Computed values

## monoclinic HfSnSi2O8 (space group P2/m), Pm order with 67% unlike pairs
DFT-r2SCAN results
remark: doubtful: a label or description may not fit the structure that was computed
total energy minus that of the Pm configuration in which 22% of pairs are unlike: -2.204 meV atom⁻¹

## Ge4SSe2Te (space group Pm), Pm order with 67% unlike pairs
PBE+D2 results
remark: doubtful: it includes the strain energy of another functional's geometry
total energy minus that of the Pm configuration in which 22% of pairs are unlike: -0.585 meV atom⁻¹

## monoclinic Ge4S2SeTe (space group Pm), Pm order with 67% unlike pairs
DFT-HSE06 results
remark: doubtful: it includes the strain energy of another functional's geometry
total energy minus that of the Pm configuration in which 22% of pairs are unlike: 8.289 meV atom⁻¹